Crystal & Space group & Case & Functional & Remark & Substitution energy [eV] \\
\hline
HfTaN2 & P-6m2 & O substituting for N, 1 in 18 & DFT (LDA) & - & -1.0 \\
ordered Sc$_{0.5}$Al$_{0.25}$In$_{0.25}$N & Pmm2, #25 & C replacing N (site 2 of 4), 1 in 16 & DFT (LDA) & doubtful: the cells may differ in a second way, such as a distortion that only some of them made, so their differences needn't come from the stated change & 4.3 \\
GeSi$_{2}$N$_{4}$ & Pm, #6 & Fe replacing Si (site 1 of 4), 1 in 8 & DFT-PBEsol & - & 5.1 \\
TaTiSi$_{4}$ & C2, #5 & Sc replacing Ti, 1 in 5 & DFT (LDA) & doubtful: it includes the strain energy of another functional's geometry & -0.1 \\
NbTi$_{2}$CAs$_{2}$ & P3m1, #156 & Zr replacing Ti (6-fold site), 1 in 8 & DFT-PBE & doubtful: it includes the strain energy of another functional's geometry & -0.1 \\
BiSb$_{3}$SeTe$_{5}$ & R3m, #160 & Cl replacing Se, 1 in 4 & PBE+D3(BJ) & - & -0.2 \\
ZrSiC$_{2}$ & P3m1, #156 & B replacing C (site 2 of 6), 1 in 24 & PET-OMat-S (machine-learned potential) & - & 0.9 \\
ordered Sc$_{0.25}$Al$_{0.75}$N & Cm, #8 & Hf replacing Sc (site 2 of 2), 1 in 4 & DFT-PBE & doubtful & 1.6 \\